First-principles data

| Crystal | Space group | Case | Functional | Remark | Result |
|---|---|---|---|---|---|
| theta-Al2O3 (-201) slab model (space group C2/m, 2 cation layers, no substrate) | - | orientation given in the axes of a 11.8 × 2.9 × 5.6 Å cell, both faces clean | PBEsol on r²SCAN+rVV10 geometries | not checked against measurements | energy of the crystal that it was cut from relative to the bulk α (corundum, R-3c) phase 94.7 meV per cation |
| gaseous CHFCl2 | - | name: dichlorofluoromethane | ωB97M-V//ωB97X-D3(BJ) | - | ionisation energy (vertical) 11.79 eV; adiabatic IE 11.26 eV |
| amorphous InGaZnO4 generated with a cooling rate of 3 K/ps | - | O atom (bonded to 1 Ga and 2 Zn; to 2 Ga and 2 Zn without the defect; 2.87 Å from the defect) at an O vacancy (charge +2; the missing O was bonded to 1 In, 1 Ga and 1 Zn; nearest metals Ga at 2.2 Å, In at 2.3 Å, Zn at 2.3 Å, Zn at 2.7 Å and Zn at 3.2 Å) | LAK on r²SCAN geometries | such values missed their lab check; a learned potential made the glass | ¹⁷O C_Q -3.78 MHz |
| monoclinic (P21/c) Hf0.5Zr0.5O2 with Sc on 6.25% of the cation sites and compensating vacancies on 1.56% of the O sites | - | clamped to the polar phase's (111) plane at -1% biaxial strain, in its own lowest orientation, one quasi-random Hf15Zr15Sc2O63 cell | r²SCAN+rVV10 | the monoclinic phase is strongly distorted | Bader charge of Sc (average) 2.12 e; Bader charge of Hf (average) 2.72 e; Bader charge of Zr (average) 2.69 e; Bader charge of O (average) -1.36 e |
| single F-for-Si substitution 3.0 Å under the mixed Co–Si termination of CoSi(100) | - | structural relaxation displaces fluorine from the site | RPBE on rescaled rev-vdW-DF2 geometries | the same calculation in rev-vdW-DF2 missed its lab check on pure metals; the clean slab may be magnetic | substitution energy of F for Si (F referenced to gas-phase HF minus ½ H2, Si to solid Si) 4.46 eV |
| bixbyite In2O3 | Ia-3 | N on O's site next to interstitial H, charge +1, spin 1/2, about C1 symmetry, nucleus: In with 5 O at 2.09 to 2.20 Å and 1 N at 2.55 Å, 2.55 Å from the atom with the most spin | PBEsol on HSE06 geometries | this charge is never the stable one | NQCC of ¹¹⁵In -96.3 MHz; site spin magnetisation (Voronoi-cell integration) 0.013 electrons |
| a-Si3N4 surface model with 4.3 NH2 sites and 4.3 NH sites per nm² | - | etch step (*N)2(*NH)SiF + HF(g) + H2O(g) → (*N)(*NH)SiF2 + *NH + H2O(g) (HF breaking the Si-N back bond (to *N), with H2O as the proton's relay), Si center, neighbors before reaction F (1.61 Å), N (1.70 Å), N (1.78 Å) and N (1.82 Å), scission of the 1.78 Å bond, 1.16 nm² cell | HSE06-D3(BJ)//r²SCAN+rVV10 | r2SCAN+rVV10 missed its lab check on barriers; a lower path may exist; its edge-sharing tetrahedra may be unusually reactive; one patch of a glass that a learned potential made; one site of one small amorphous model; the surface is metastable, as it has a lower form | activation energy E_a with respect to the adsorbed reactant state 1.64 eV; TS energy relative to isolated reactants 0.34 eV; reverse activation barrier with respect to the adsorbed final state 2.10 eV |
| NH2NH* → NHNH* + H* on Ru(0001) already carrying 9.8 × 10¹⁴ F adatoms/cm² | - | cell cross-section 1.02 nm^2 | harmonic transition-state theory on optB88-vdW//rev-vdW-DF2 | the same calculation in rev-vdW-DF2 missed its lab check on clean surfaces' barriers | base-10 logarithm of the forward reaction rate constant in s⁻¹ at 200 °C -5.9; base-10 logarithm of the forward reaction rate constant in s⁻¹ at 300 °C -2.4; base-10 logarithm of the forward reaction rate constant in s⁻¹ at 400 °C 0.1; lg(k_rev/s⁻¹) at 300 °C, site-normalised, unit coverages 4.8 |
| a-C:H (36 at.% H, C96H54) | - | one Xe atom | rev-vdW-DF2 on r²SCAN+rVV10 geometries | not checked against measurements; the glass is a bond-switching model | E_sol (most stable site, vs. free gas, < 0 if bound, median of 5 cells) -0.17 eV |
| amorphous SiO2 with 4.1 OH per 100 Å² of surface | - | MoO2Cl2 adsorbed on a full inhibitor layer of trimethoxy(propyl)silane (bound by Si(nPr)(OMe)3 + H* → SiC5H13O2* + CH4O; 2.8 per nm²), less one molecule per cell,, surface cell area 1.45 nm², p = 10 Pa | transition-state theory on ωB97M-V//r²SCAN+rVV10 | not checked against measurements; one patch of a glass that a learned potential made; the slab has a lower form; with estimated vibrations | log10 of the fractional coverage of physisorbed or chemisorbed intact molecules in equilibrium with the gas at 400 °C, not counting reactions -7.0 |
| the gas-phase reaction GeH2(C2H4) → GeH2 + C2H4 | - | - | r²SCAN-D4//PBE0-D3(BJ) | not checked against measurements | bond dissociation enthalpy at 298 K 103.4 kJ/mol |
| [TiF4(H2O)2]⁻ in aqueous solution | - | octahedral, S = 1/2 | B3LYP-D4/C-PCM with no outer waters | - | O–H bond length for the most positively charged H 0.971 Å; zero-point energy (ZPE) 144.4 kJ/mol; CN of Ti 6 |
| Hf2Si2O5N2 in the amorphous state | - | reaction Si-N + NH3 → Si-NH2 + H-N of one molecule with one Si-N bond, one site selected as typical, initial bond length 1.7 Å, attacked Si linked to 2 O and 2 N, leaving-group N to 3 Si at 122° and 123° to the bond being broken | transition-state theory on r²SCAN+rVV10 | not checked against measurements; a learned potential made the glass; other bonds change too; the search is unsure in glasses with a metal; rough, as the saddle's unstable mode wasn't resolved; the attacked bond doesn't fully break; a higher saddle may lie on the way; no tunnelling or back reaction | log10 of the reaction rate per bond in s⁻¹ at 400 °C, in equilibrium with the gas at 1 bar -14.5; log10 of the reaction rate per bond in s⁻¹ at 900 °C, in equilibrium with the gas at 1 bar -4.0 |
| the reaction SiHBr3* → SiBr3* + H* on Mo(110) | - | - | optB88-vdW//rev-vdW-DF2 | not checked against measurements | surface reaction energy ΔE, each adsorbate in its own cell -1.33 eV |
| 4H-SiC | - | In substitutional on Si, 4H polytype, -1 charge state at the silicon h site | GGA-PBEsol | from a small supercell, whose images affect the defect strongly | d(In–C) for the 3 closest C atoms 2.10 Å; In–C bond-stretching force constant (3 nearest C neighbours) 11.1 eV/Å²; d(In–C) for the 4th nearest C atom 2.12 Å; spring constant along the line from indium to the 4th closest carbon atom 10.1 eV/Å² |
| Rh(C2H4)Cp adsorbed on Rh(211) | - | - | optB88-vdW//rev-vdW-DF2 | the same calculation in rev-vdW-DF2 missed its lab check | formation energy (reference species: Rh(s), CH4(g), H2(g)) 5.30 eV |
| H2O2 adsorbed on Si0.5Ge0.5(100) with OH on the Si and H on the Ge of each dimer, on alternate sides of the row | - | coverage 0.82 per nm², reacted: split into O (on Si), OH (on Si) and OH2 (with OH from the surface, unbound), 1 O-O and 1 O-H bonds opened | RPBE-D3//r²SCAN+rVV10 | not checked against measurements; one random arrangement of the alloy; other products may be lower | ΔE_ads, reactive, from the gas phase (exothermic < 0) -5.07 eV |
| amorphous TiO2 with 4.1 OH per nm² | - | reaction O-H* + Hf(OiPr)4 → O-Hf(OiPr)3* + iPrOH (Hf(OiPr)4 = tetraisopropoxohafnium), 1.46 nm² cell | ωB97M-V//r²SCAN+rVV10 | not checked against measurements; includes a surface proton's move; one patch of a glass that a learned potential made; the path is probably at a poor site | E(adsorbed products) − E(separated reactants) -2.47 eV; reaction energy to the fully separated products, referenced to the separated reactants -1.49 eV; overall reaction energy, separated reactants to separated products (annealed surface) -2.01 eV; E_des of the gaseous product 0.98 eV |
| amorphous HfO2 with 6.7 OH per nm² | - | reaction HexSH → C6H13S* + H* (by S-H scission; HexSH = hexanethiol), 1.19 nm² cell | ωB97M-V//r²SCAN+rVV10 | r2SCAN+rVV10 missed its lab check on barriers; one patch of a glass that a learned potential made; other bonds change too | reaction barrier from the adsorbed state 0.59 eV; E_TS relative to the separated reactants -0.74 eV |
| Mo(CO)5(PF3) → Mo(CO)5 + PF3 (gas phase) | - | - | r²SCAN-D4//ωB97X-D3(BJ) | not checked against measurements | bond dissociation energy D_0 1.59 eV |
| NH2 + O⁺ + 2e⁻ channel in the electron ionization of gas-phase H2NO | - | - | B2GP-PLYP-D3(BJ)//ωB97X-D3(BJ) | not checked against measurements | 0 K thermochemical threshold energy 17.36 eV |
| ZrCp(NMe2)3 adsorbed on Si(100)-(2×1), with one NH2 and one H on each dimer, and every NH2 on the same side of the row | - | molecular adsorption, coverage 0.85 nm⁻² | RPBE-D3//r²SCAN+rVV10 | not checked against measurements | adsorption energy (negative if bound) -0.73 eV |
| B1-phase ZnO with Mg occupying 33.3% of cation sites | - | zero stress, one Zn32Mg16O48 special quasirandom structure (SQS) | DFT-LDA | the same calculation in r2SCAN+rVV10 missed its lab check | energy difference from the wurtzite phase, E − E_wurtzite 50.8 meV per formula unit |
| the gas-phase ion-pair formation e⁻ + Mo(O)HCl → MoOCl⁺ + H⁻ + e⁻ | - | - | B2GP-PLYP-D3(BJ)//ωB97X-D3(BJ) | not checked against measurements | 0 K thermochemical threshold energy 10.58 eV |
| reaction (Cp)* → CHCHCHCHCH* on Ni/Si-terminated NiSi(010) (axes b < a < c) | - | - | optB88-vdW//rev-vdW-DF2 | the same calculation in rev-vdW-DF2 missed its lab check; the barrier may be too low, as DFT didn't follow the whole path | barrier height from the adsorbed reactant to the transition state 1.26 eV |
| gas-phase reaction Rh(MeCp)(cod) + H2 → RhH(cod) + MeCpH | - | cod: 1,5-cyclooctadiene | transition-state theory on r²SCAN-D4//PBE0-D3(BJ) | not checked against measurements; the saddle lies below the separated products; oxidative addition wasn't searched | log10(k′/s⁻¹), with k′ the pseudo-first-order rate constant at 100 Pa co-reactant and 200 °C -12.0; log10(k′/s⁻¹), with k′ the pseudo-first-order rate constant at 100 Pa co-reactant and 300 °C -8.2; log10(k′/s⁻¹), with k′ the pseudo-first-order rate constant at 100 Pa co-reactant and 400 °C -6.4 |
| gaseous RuOF3 | - | name: trifluorooxoruthenium | CCSD(T)//ωB97X-D3(BJ) | not checked against measurements | adiabatic IE 10.94 eV; electron affinity (vertical) 2.93 eV |
| Al–Ti co-doped polar o-phase HfO2 (Pca2_1) with Al on 12.5% and Ti on 6.25% of cation sites, compensated by vacancies on 3.12% of O sites | - | fully relaxed at zero stress, one Hf26Al4Ti2O62 special quasirandom structure, uniform switching path that exchanges the polar and spacer layers | r²SCAN+rVV10 | the polar phase is strongly distorted | V/N_cation at the transition state 32.43 Å^3; calculated E_gap (at the transition state) 3.4 eV |
| CO on Si-terminated tetragonal MoSi2(112) | - | - | r²SCAN+rVV10//rev-vdW-DF2 | the same calculation in rev-vdW-DF2 missed its lab check on binding energies | harmonic Gibbs free energy of adsorption at 10 Pa and 200 °C 0.45 eV; harmonic Gibbs free energy of adsorption at 10 Pa and 300 °C 0.69 eV; harmonic Gibbs free energy of adsorption at 10 Pa and 400 °C 0.92 eV |
| TiAl3 | I4/mmm, No. 139 | Strukturbericht D0_22 | PBEsol on rescaled r²SCAN geometries | - | bulk density of states at the Fermi energy 0.424 states/(eV atom) |
| wurtzite AlN, 180° DW, (11-20) wall plane, V_N at the wall | - | armchair domain wall, defect charge +3, wall area per defect 107 Å², moving as a flat plane | r²SCAN on r²SCAN+rVV10 geometries | not checked against measurements | total barrier to moving the same area of domain wall with no defect present 2.048 eV |
| gas-phase dissociation GaCl2(NMe2) → GaCl(NMe2) + Cl | - | - | r²SCAN-D4//ωB97X-D3(BJ) | not checked against measurements | bond dissociation energy D_0 4.30 eV |